Calculated properties

| Crystal | Symmetry | Case | Method | Result |
|---|---|---|---|---|
| monoclinic IrTi4Zr | C2/m | (010)-oriented surface, 4.5 Å slab | PET-OMat-S (machine-learned potential) | surface formation energy 1.62 J/m² |
| C15 Cr2Nb | - | point defect Na_Nb, on 1 of 8 sublattice sites | HSE06 | substitution energy E_sub 3.94 eV |
| tetragonal PtFe8 | I4/mmm | (100)-oriented surface, 12.8 Å slab | r2SCAN | density of states within about 0.2 eV of the Fermi energy 0.614 states/eV per atom; DOS spin polarization near EF -58.21 %; largest single-site spin moment (m_max) 3.137 Bohr magnetons |
| monoclinic HgCd4S3Te2 | Cm | (010)-oriented surface, 4.3 Å slab | HISS | calculated bandgap 3.09 eV |
| Mg2B | P-3m1 | - | PBEsol | density of states within about 0.4 eV of the Fermi energy 0.297 states/eV per atom; GH 42.99 GPa; Hill Young's modulus EH 106.0 GPa; C11 182.3 GPa; C12 32.03 GPa; C13 22.55 GPa |
| monoclinic Nb3Hf2C2N3 | C2/m | - | PBEsol | calculated bandgap 0.00 eV |
| Ru2CoNi2Al5 | P4mm | (110) surface, 8.3 Å film | OFR2 | density of states within about 0.2 eV of the Fermi energy 0.541 states/eV per atom |
| GaInYLa | - | thin (110)-oriented layer, thickness: approx. 8 Å | r2SCAN | density of states within about 0.2 eV of the Fermi energy 1.092 states/eV per atom |